When rhombohedral ordered Cs0.5Na0.5H (R3m, no. 160) is calculated with DFT-PBEsol, the Voigt–Reuss–Hill shear modulus is 5.48 GPa, the VRH Young's modulus is 14.69 GPa, the elastic tensor component C11 is 26.03 GPa, the elastic tensor component C12 is 12.48 GPa and the elastic tensor component C13 is 4.50 GPa. We ran DFT-PBEsol on tetragonal Mo3Ge (P4/mmm, no. 123) and found that its (ρλ)_ab is 6.319 10⁻¹⁶ Ω m² and its out-of-plane (c-axis) ρλ product is 5.521 10⁻¹⁶ Ω m². When rhombohedral YRb2KI6 (R-3, no. 148) is calculated with PET-OMat-S (machine-learned potential), the volume is 51.1 Å^3/atom. We ran hybrid DFT (HSE06) on SrGeP2 (I-42d) and found that its computed band gap is 1.35 eV. When Ga5PN3Sb (Imm2) is calculated with hybrid DFT (HSE06), the density of states N(E) averaged over approximately EF ± 0.2 eV is 0.118 states/eV per atom. When orthorhombic Al2InSb3 (Imm2, no. 44) is calculated with DFT-PBEsol, the volume is 31.0 Å^3/atom. When trigonal InGeCrF6 (P3, no. 143) (uniaxially strained by +1.5% along [11-20]) is calculated with rVV10 (remark: doubtful), the unit-cell parameter c is 5.188 Å, the shortest Ge–neighbor distance in the first coordination shell is 2.026 Å and the longest Ge–neighbour distance in the first coordination sphere is 2.039 Å. When SrGeF6 (Fm-3m) (+1.2% biaxial strain in the (111) plane) is calculated with DFT (r2SCAN) (remark: without LO-TO splitting), the highest optical phonon frequency at Γ is 658 cm^-1.